Simulation summary

Task: estimate the HSE06 + transition-state theory with a kT/h prefactor result for a regular Si-O bond near the interface of SiO2 on Si0.75Ge0.25(001) strained to Si (0.6 Å into the Si0.75Ge0.25 from interface 1, total charge 0, reaction: Si-O + H2 → Si-H + H-O) (remark: one path at one site in one model; not checked against measurements).
Answer: log10 kr (s⁻¹, ZPE-corrected, T = 125 °C) 6.1 and log10 kr (s⁻¹, ZPE-corrected, T = 400 °C) 9.1